Simulation summary

DFT-LDA gives ordered PbHf₀.₅Ti₀.₅O₃ in P4mm (starting from the P4mm structure) a volume of 13 Å³ per atom.

DFT-LDA predicts that zinc-blende aluminum nitride has a mean electronic relative permittivity of 4.545, a long-wavelength refractive index (mean over directions) of 2.132 and a birefringence (extraordinary less ordinary index) of 0.000. When AlN (F-43m) is measured, the electronic permittivity is 4.2 (zinc blende). When AlN (wurtzite, P63mc) is measured, the refractive index is 2.15 (300 K, infrared).

r2SCAN meta-GGA gives a nanosheet of BN (boron nitride) a lowest optical phonon at the zone centre (negative if imaginary) of 828.4 cm⁻¹.

DFT (PBEsol) predicts that AuTlTe₂ in I-4m2 has a formation energy of 0.0 eV per atom.

r2SCAN meta-GGA predicts that a nanosheet of MgP₂SnS₆ (under an in-plane biaxial strain of +1.6%) has a computed band gap of 2.2 eV.

DFT (PBEsol) predicts that ordered Sc₀.₈Ga₀.₂N in Immm (constrained to the Sc₄InN₅ lattice) has a computed band gap of 0.4 eV.

DFT (PBE) predicts that BiSbSe₃ in Cc (-1% (100) biaxial strain) has a lattice constant a of 10.96 Å, a lattice constant b of 7.884 Å, a lattice constant c of 7.241 Å, a density of 6.250 g/cm³, a mean distance to the nearest neighbour of 2.722 Å and a shortest distance from Sb to its first shell of neighbours of 2.677 Å.

WC gives Ga₇AlN₃As₅ in Cm a density of states within about 0.4 eV of the Fermi level of 0.114 states/eV per atom.

DFT (PBEsol) gives ZnN2O6 in Pa-3 (-4.5% biaxial strain in the (110) plane) a computed band gap of 3.1 eV.

DFT (PBE) gives PtMoSe₂Te₂ in P3m1 (remark: doubtful: it includes the strain energy of another functional's geometry) a formation energy of -0.1 eV per atom.

MACE-MPA-0 (machine-learned potential) predicts that ZrTiNbN₃ in Imm2 has a volume of 11 Å³ per atom.

MACE-MPA-0 (machine-learned potential) gives ordered RuCo₂In₀.₅Al₀.₅ in R-3m an elastic constant C11 of 316.7 GPa, an elastic constant C12 of 171.8 GPa, an elastic constant C13 of 137.3 GPa, an elastic constant C33 of 317.5 GPa and an elastic constant C44 of 28.94 GPa.

HSE06 hybrid DFT gives hexagonal-diamond germanium (+3.6% (10-10) biaxial strain) (remark: doubtful: it includes the strain energy of another functional's geometry) an energy relative to the unstrained cell of 30.62 meV/atom.

DFT (PBEsol) gives In₄AsN₃ in Cm a formation energy of 0.1 eV per atom.

SevenNet-l3i5 (machine-learned potential) gives MgCoO₂ in R-3m (under 4 GPa) a volume of 9 Å³ per atom.

DFT (PBE) predicts that Cs4ClBr3 in Cmmm has a volume of 41 Å³ per atom.